First-principles data

Calculations on a vacant O site complexed with a H interstitial defect in hafnon (HfSiO₄) (q = +1, point group Cs) with r2SCAN meta-GGA (remark: the H fills the vacancy) yield a H-Si bond distance at the defect site of 1.524 Å and a net integrated spin magnetization of 0 μB.

With PBEsol at r²SCAN's lattice, we obtain for In on Si's site next to interstitial H in diamond cubic Si (Fd-3m) (charge 0, C1 but nearly Cs symmetry) a defect bond length d_H-Si from a single-k-point calculation in the 64-site supercell of 1.523 Å.

With HSE06 at r²SCAN's lattice, we obtain for a vacant O site complexed with a H interstitial defect in sinoite (Si₂N₂O) (q = -2, point group C1) a H-Si bond distance at the defect site of 1.556 Å.

Calculations on O at the C position complexed with a H interstitial defect in 4H-SiC (polytype 4H, defect charge +1, local symmetry C1) with HSE06 at r²SCAN's lattice (remark: the structure may be metastable in r2SCAN) yield a d_min(H–Si) at the defect of 1.482 Å and a mean O–Si distance (defect O to 2 Si neighbours) of 1.770 Å.

Calculations on Si at the Al position complexed with a H interstitial defect in α-Al₂O₃ (q = -1, point group C3) with RPBE at r²SCAN's lattice yield a H-Si bond distance at the defect site of 1.419 Å.

With HSE06 at r²SCAN's lattice, we obtain for a vacancy of O next to interstitial H in alpha-quartz SiO2 (P3221) (charge +1, C1 symmetry) (remark: further local modes may be missing) a H-Si bond distance at the defect site of 1.464 Å.

Calculations on P at the Ge position complexed with a H interstitial defect in zinc-blende Si₀.₅Ge₀.₅ (chemically ordered alloy, defect charge 0, point group C_3v) with RPBE at r²SCAN's lattice yield a defect bond length d_H-Si from a single-k-point calculation in the 64-site supercell of 1.570 Å and an average P–Si bond length (3 bonds of the defect P, 64-site supercell, single k-point) of 2.321 Å.

With r2SCAN meta-GGA, we obtain for F at the O position complexed with a H interstitial defect in zircon-type ZrSiO₄ (q = -1, point group C1) a H-Si bond distance at the defect site of 1.464 Å, a F-Si bond distance at the defect site of 1.979 Å and a net integrated spin magnetization of 1 μB.